- In3AlAs4 [P-43m], interstitial Cr, an ordered alloy: hybrid DFT (HSE06) (remark: a lower state may be missing; a charge may not be stable; a further charge may be stable; this method missed its lab check) highest stable charge state 2 e
- 2H-tungsten diselenide, Co dopant on a W site: r²SCAN+rVV10 with HSE06 band edges (remark: this method missed its lab check) highest stable charge state 1 e, lowest stable charge state q -2 e
- ZB gallium arsenide, O dopant on an As site: hybrid DFT (HSE06) (remark: a further charge may be stable; this method missed its lab check) highest stable charge state 1 e, lowest stable charge state q -1 e
- disilicon dinitride oxide [Cmc2_1], Pt dopant on a Si site: DD-RSH-CAM (remark: the carriers may be the host's own; a charge may not be stable) highest stable charge state 2 e
- 2H-molybdenum disulfide, H dopant on a S site: r²SCAN+rVV10 with HSE06 band edges (remark: this method missed its lab check) highest stable charge state 1 e, lowest stable charge state q -1 e
- cubic zinc telluride, P dopant on a Zn site: DD-RSH-CAM highest stable charge state 1 e, lowest stable charge state q -3 e
- InAl7N8 [Cm], K on In's site, an ordered alloy: DD-RSH-CAM highest stable charge state 2 e, lowest stable charge state q -2 e
- ordered Hf0.5Zr0.5O2 [Cmmm], W interstitial: hybrid DFT (HSE06) (remark: a lower state may be missing; this method missed its lab check) highest stable charge state 6 e
- alpha-GeSe [Pnma], interstitial O: hybrid DFT (HSE06) (remark: a lower state may be missing; a further charge may be stable; this method missed its lab check) highest stable charge state 0.00 e, lowest stable charge state q -2 e
- 3C-gallium phosphide, Si dopant on a P site: r²SCAN with HSE06 band edges (remark: this method missed its lab check) highest stable charge state 0.00 e, lowest stable charge state q -1 e
- 3R-indium monoselenide, As dopant on a Se site, substitutional site 3a, coordination number 3 with In ligands, mean bond length at the site 2.65 Å: hybrid DFT (HSE06) (remark: not checked against measurements) highest stable charge state 0.00 e, lowest stable charge state q -1 e
- Dy2O3 [Ia-3], interstitial Cl: DD-RSH-CAM (remark: a lower state may be missing; this method missed its lab check) highest stable charge state 1 e
- GeSi3 [P-4m2], interstitial P, an ordered alloy: hybrid DFT (HSE06) (remark: a lower state may be missing; this method missed its lab check) highest stable charge state 1 e, lowest stable charge state q -1 e
- c-boron phosphide, Ru dopant on a B site: r²SCAN with HSE06 band edges highest stable charge state 1 e, lowest stable charge state q -1 e
- diamond cubic silicon, Zr on a lattice site: hybrid DFT (HSE06) highest stable charge state 1 e, lowest stable charge state q 0.00 e
- ordered inverse spinel zinc orthostannate [P4_122], Er dopant on a Zn site, Wyckoff position 4c, coordinated by 4 O at an average distance of 1.99 Å: DD-RSH-CAM (remark: a further charge may be stable; this method missed its lab check) highest stable charge state 1 e, lowest stable charge state q 0.00 e
- bixbyite indium oxide [Ia-3], Be dopant on an In site, substitutional on Wyckoff letter d (multiplicity 24), surrounded by 6 oxygen atoms averaging 2.19 Å away: r²SCAN with HSE06 band edges (remark: a further charge may be stable; this method missed its lab check) highest stable charge state 3 e, lowest stable charge state q -1 e
- indium gallium zinc oxide [R3m], Hf dopant on a Zn site: DD-RSH-CAM (remark: a further charge may be stable) highest stable charge state 2 e, lowest stable charge state q 0.00 e
- C [Fd-3m], Bi on C's site: DD-RSH-CAM (remark: this method missed its lab check) highest stable charge state 1 e, lowest stable charge state q -1 e
- sapphire (alumina), Cu dopant on an Al site: r²SCAN with HSE06 band edges (remark: the carriers may be the host's own; a charge may not be stable; this method missed its lab check) highest stable charge state 2 e
- zinc-blende indium phosphide [F-43m], Rh dopant on an In site: hybrid DFT (HSE06) (remark: a charge may not be stable) highest stable charge state 2 e
- arsenic triselenide [C2/m], Zn interstitial: DD-RSH-CAM (remark: a further charge may be stable; a lower state may be missing; this method missed its lab check) highest stable charge state 2 e, lowest stable charge state q 0.00 e
- monoclinic ZrO2 [P21/c], Pd on Zr's site: r²SCAN with HSE06 band edges (remark: a further charge may be stable) highest stable charge state 0.00 e, lowest stable charge state q -4 e
- wurtzite cadmium selenide, Fe dopant on a Cd site: hybrid DFT (HSE06) (remark: this method missed its lab check) highest stable charge state 1 e, lowest stable charge state q 0.00 e
- corundum-type gallium oxide, Fe dopant on a Ga site: hybrid DFT (HSE06) (remark: this method missed its lab check) highest stable charge state 2 e, lowest stable charge state q -1 e
- zinc-blende CdS [F-43m], Mo on Cd's site: r²SCAN with HSE06 band edges (remark: a further charge may be stable) highest stable charge state 2 e, lowest stable charge state q 0.00 e
- β-silicon carbide, Rh dopant on a C site: hybrid DFT (HSE06) highest stable charge state 1 e, lowest stable charge state q 0.00 e
- CdI2-type hafnium disulfide, Ga dopant on a Hf site: hybrid DFT (HSE06) (remark: not checked against measurements) highest stable charge state 1 e, lowest stable charge state q -1 e
- zinc-blende ZnSe [F-43m], F interstitial: r²SCAN with HSE06 band edges (remark: a lower state may be missing) highest stable charge state 1 e, lowest stable charge state q -1 e
- ordered GeSe0.75S0.25 [P-1], La dopant on a Ge site, ordered alloy, host site 2i (neighbors: 1 × S, 2 × Se, ⟨d⟩ = 2.53 Å): r²SCAN+rVV10 with HSE06 band edges (remark: a further charge may be stable; this method missed its lab check) highest stable charge state 1 e, lowest stable charge state q 0.00 e
- monoclinic hafnium oxide [P2_1/c], Ir dopant on a Hf site: r²SCAN with HSE06 band edges (remark: the carriers may be the host's own; a charge may not be stable) highest stable charge state 3 e
- periclase (magnesium oxide), Ba dopant on a Mg site: hybrid DFT (HSE06) highest stable charge state 1 e, lowest stable charge state q 0.00 e